SiH(SiH<sub>3</sub>)<sub>2</sub>-H + H<sub>2</sub>O<sub>2</sub> reaction (aqueous Si-H oxidation, cluster model of Si), 6 further explicit waters, etchant at 1 mol/L, multistep oxidation | r2SCAN-D4/SMD//B3LYP-D4 (remark: this method missed its lab check) | Gibbs energy barrier at 25 °C (largest rise from the reactants or any minimum reached first) 99.8 kJ/mol | log10 of the Eyring rate per bond in s⁻¹ (25 °C, 1 mol/L of etchant) -4.7
Ge-Si bond oxidation by H<sub>2</sub>O<sub>2</sub> + HF in water (SiGe, cluster model Ge(OH)<sub>3</sub>-SiH<sub>3</sub>), 3 further explicit waters, etchant at 1 mol/L, its parts already together, an alternative to the lowest path found, multistep oxidation | ωB97M-V/C-PCM//B3LYP-D4 (remark: this method missed its lab check; rough, as a constrained structure stands in for a saddle; ωB97M-V's barriers for Ge and SiGe are far above those from measured etch rates) | Gibbs energy barrier at 25 °C (largest rise from the reactants or any minimum reached first) 89.7 kJ/mol